{"compound": "K8ZnHgP2As2", "space_group": "Pm", "method": "PBEsol", "mass per unit volume [g/cm^3]": 2.657, "average nearest-neighbor distance [Å]": 2.882, "lattice parameter a [Å]": 9.510, "b lattice parameter [Å]": 5.649, "c-axis lattice parameter [Å]": 9.786, "conventional unit cell angle β [degrees]": 110.0}
{"compound": "TiPdZn2 (110)", "space_group": "P4/mmm", "system": "4.2 Å thick film", "method": "PBEsol", "work function Φ [eV]": 4.48}
{"compound": "ordered W0.5Mo0.5Si2", "space_group": "Cmmm", "system": "neutral Si_Mo, 36-atom supercell", "method": "PBE", "average outward displacement of the defect's nearest neighbors [Å]": 0.032, "maximum host-atom displacement [Å]": 0.049}
{"compound": "BaZnAsF", "space_group": "P4/nmm", "system": "neutral V_Ba, 32 atoms per supercell, pure elements as reference", "method": "PET-OMat-S+D3(BJ) (machine-learned potential)", "defect formation energy [eV]": 5.56}
{"compound": "ordered Si0.5Ge0.5", "space_group": "P2_1", "system": "neutral H_i, 32-atom simulation cell, Ge-rich chemical potentials", "method": "PBEsol", "remark": "doubtful: it includes the strain energy of another functional's geometry", "defect formation energy [eV]": 1.37}
{"compound": "magnesium tantalate", "space_group": "P4_2/mnm", "system": "Mo_Ta, 1/8 substitution", "method": "PBE", "lattice parameter a [Å]": 4.758, "c-axis lattice parameter [Å]": 9.269, "average bond length at the dopant site (6 nearest neighbors) [Å]": 1.991, "relative variation of the volume per atom [%]": -0.498}
{"compound": "NaLiCdSiO4", "space_group": "Pmm2", "method": "SCAN", "remark": "doubtful: it includes the strain energy of another functional's geometry", "ΔH_mix relative to Li2CdSiO4 (Pmm2) and Na2CdSiO4 (Pmm2) [meV per atom]": 15.40}
{"compound": "rock-salt scandium mononitride", "space_group": "Fm-3m", "method": "r²SCAN", "theoretical Eg (direct) [eV]": 1.242, "lab value": "smallest direct gap = 2.1 eV (rock-salt)"}